Simulation summary

MgNiO2 (space group No. 141) by HSE06 (remark: not the ground state; without LO-TO splitting) => top optical phonon 517 cm⁻¹
YCuMnGe2 (space group No. 119) by MACE-MPA-0 (machine-learned potential) => elastic constant C44 54.17 GPa, Poisson's ratio (Hill average) 0.268, longitudinal speed of sound in a polycrystal 4.814 km/s, transverse speed of sound in a polycrystal 2.709 km/s, elastic Debye temperature 345.6 K